Task: estimate the MACE-MPA-0 (machine-learned potential) result for SrLi₃AuSb₂ (R3m).
Answer: lowest zone-center optical phonon frequency (negative if imaginary) 33.96 cm⁻¹

Task: estimate the DFT (PBEsol) result for Y₂PCl₃ (P4/mmm).
Answer: V/N 26.0 Å^3/atom